DFT results

PET-MAD-S 1.6 (machine-learned potential) predicts that trigonal Ta4CN (space group P-3) has a θD from the mean sound velocity of 403.6 K.